DFT results

When Al on Si's site with added H near the interface of nitrided SiO2 on the polar faces of 4H-SiC (5.8 Å into the 4H-SiC from interface 1, the Si face, (0001), of 4H-SiC against nitrided SiO2) is calculated with HSE06 (remark: one site in one model; a metastable level; this method missed its lab check), the transition level above valence band of 4H-SiC (-1/-2) is 1.84 eV.